Within PET-OMat-S (machine-learned potential), Zr$_{4}$Ir$_{2}$Co [No. 166] is found to have a lowest optical phonon frequency at Γ (imaginary shown as negative) of 76.53 cm⁻¹.
Hg$_{2}$Be$_{3}$Se$_{5}$ [No. 160] was studied in SevenNet-0 (machine-learned potential), where its lowest optical phonon frequency at Γ (imaginary shown as negative) equals 15.91 cm⁻¹.
Within PET-OMat-S (machine-learned potential), NaZn$_{2}$AlSe$_{4}$ [No. 121] is found to have a lowest optical phonon frequency at Γ (imaginary shown as negative) of 57.57 cm⁻¹.
Within PET-OMAD-S+D3(BJ) (machine-learned potential), HgHfN$_{2}$ [No. 156] is found to have a lowest optical phonon frequency at Γ (imaginary shown as negative) of -74.46 cm⁻¹.
Al2CuAgO4 [P-6m2] was studied in PBEsol, where its lowest optical phonon frequency at Γ (imaginary shown as negative) equals 62.55 cm⁻¹, its average electronic part of the relative permittivity equals 5.831, its long-wavelength refractive index n$_{∞}$ averaged over polarisation directions equals 2.415 and its refractive index difference n$_{e}$ − n$_{o}$ equals -0.245.
Within GFN1-xTB (tight binding), ScB$_{4}$As$_{5}$ [No. 82] is found to have a lowest optical phonon frequency at Γ (imaginary shown as negative) of 107.0 cm⁻¹.
Within PET-OMat-S (machine-learned potential), NbMn$_{3}$Te$_{4}$ [No. 215] is found to have a lowest optical phonon frequency at Γ (imaginary shown as negative) of 25.64 cm⁻¹.
Within PBEsol, Zr$_{3}$VCN$_{3}$ [No. 123] (remark: not the ground state) is found to have a lowest optical phonon frequency at Γ (imaginary shown as negative) of 154.3 cm⁻¹.
CaPbSn$_{2}$O$_{6}$ [No. 25] was studied in SevenNet-l3i5 (machine-learned potential), where its lowest optical phonon frequency at Γ (imaginary shown as negative) equals 15.61 cm⁻¹.
Within PET-OMat-S (machine-learned potential), Al$_{2}$NP [No. 8] is found to have a lowest optical phonon frequency at Γ (imaginary shown as negative) of 98.50 cm⁻¹.
Within SevenNet-l3i5 (machine-learned potential), Ni$_{3}$In$_{2}$ [No. 70] is found to have a lowest optical phonon frequency at Γ (imaginary shown as negative) of -55.19 cm⁻¹.
Ca$_{3}$HfSnO$_{7}$ [No. 107] was studied in MACE-MPA-0 (machine-learned potential), where its lowest optical phonon frequency at Γ (imaginary shown as negative) equals -137.3 cm⁻¹.
Sc$_{5}$Ag$_{4}$Si [No. 123] was studied in HSE06, where its lowest optical phonon frequency at Γ (imaginary shown as negative) equals 39.73 cm⁻¹.
Within SevenNet-l3i5 (machine-learned potential), Re$_{5}$Al [No. 65] is found to have a lowest optical phonon frequency at Γ (imaginary shown as negative) of 32.68 cm⁻¹.
Within HSE06, Au$_{7}$Ni [No. 139] is found to have a lowest optical phonon frequency at Γ (imaginary shown as negative) of 56.94 cm⁻¹.
Mn$_{13}$Fe$_{3}$ [No. 38] was studied in SevenNet-0 (machine-learned potential), where its lowest optical phonon frequency at Γ (imaginary shown as negative) equals 90.86 cm⁻¹.
Pt3Ag5 [R-3m] was studied in PBEsol, where its lowest optical phonon frequency at Γ (imaginary shown as negative) equals 79.57 cm⁻¹.
Mg$_{5}$NiIn [No. 123] was studied in MACE-MPA-0 (machine-learned potential), where its lowest optical phonon frequency at Γ (imaginary shown as negative) equals 92.44 cm⁻¹.
Within PET-OMat-S (machine-learned potential), NaYCo4O8 [F-43m] is found to have a lowest optical phonon frequency at Γ (imaginary shown as negative) of 163.3 cm⁻¹.
Within SevenNet-0 (machine-learned potential), La$_{2}$Hf$_{2}$O$_{5}$Se$_{2}$ [No. 139] is found to have a lowest optical phonon frequency at Γ (imaginary shown as negative) of 36.39 cm⁻¹.
MgZnSnO4 [Cm] was studied in MACE-MPA-0+D3(BJ) (machine-learned potential), where its lowest optical phonon frequency at Γ (imaginary shown as negative) equals 89.32 cm⁻¹.
Within PET-OMat-S (machine-learned potential), Pd2Ni3B2 [C2/m] is found to have a lowest optical phonon frequency at Γ (imaginary shown as negative) of 124.6 cm⁻¹.
Within rVV10, CHN$_{5}$Te$_{3}$ [No. 9] is found to have a lowest optical phonon frequency at Γ (imaginary shown as negative) of 25.42 cm⁻¹.
Within PBEsol, MnAuLi [I4mm] is found to have a lowest optical phonon frequency at Γ (imaginary shown as negative) of 163.3 cm⁻¹.